Computed values

Within r2SCAN+rVV10//rev-vdW-DF2, MoOCl₄* dissociation to MoCl₄* + O* on Al/Mo(110) with 14.3 Al atoms/nm² (surface cell area 1.12 nm²) (remark: the same calculation in rev-vdW-DF2 missed its lab check on clean surfaces' barriers; the saddle has no imaginary mode on a rigid slab) is found to have a transition-state energy referenced to the vapour-phase reactant of -4.44 eV and a ΔETS relative to the clean surface (gas-phase reference for both) of 2.17 eV.

Within r2SCAN+rVV10//rev-vdW-DF2, the elementary step Ru(C2H5)Cp(CO)2* → Ru(CH3CH)Cp(CO)2* + H* on the Ru(101̄5) surface precovered with 4.1 C₂H₅ species per nm² (surface cell area 1.69 nm²) (remark: the same calculation in rev-vdW-DF2 missed its lab check on clean surfaces' barriers; any barrier to entering the layer is left out) is found to have a transition-state energy referenced to the vapour-phase reactant of -2.45 eV.